Simulation summary

According to optB88-vdW, Sr$_2$NiH$_5$ (space group I4mm) (remark: doubtful: it includes the strain energy of another functional's geometry) has a formation energy of -0.6 eV per atom.
At the PET-OMAD-S (machine-learned potential) level, Ca$_2$ScAg$_3$ (space group P4/mmm) shows a formation energy of -0.3 eV per atom.
At the DFT (PBEsol) level, Hf$_4$CoBi$_2$ (space group I4/mcm) shows a formation energy of -0.4 eV per atom.
At the SG4 level, Mg$_4$Zn$_3$CdS$_8$ (space group P1) (remark: doubtful: it includes the strain energy of another functional's geometry) shows a formation energy of -1.0 eV per atom.
At the SG4 level, LuB$_2$C (space group Pbam) (remark: doubtful: it includes the strain energy of another functional's geometry) shows a formation energy of -0.6 eV per atom.
At the r2SCAN+D3(BJ) level, Y$_4$SnSiS$_2$ (space group I$\bar{4}$m2) shows a formation energy of -1.6 eV per atom.
At the HSE06 hybrid DFT level, K$_2$S$_2$O$_5$ (space group P2$_1$/m) shows a formation energy of -1.6 eV per atom. As measured, K2S2O5 (P21/m) has a formation enthalpy of -362.6 kcal/mol, or -1.747 eV/atom (298 K).
At the r2SCAN meta-GGA level, NbMoPd4 (space group Pmmm) shows a formation energy of -0.3 eV per atom.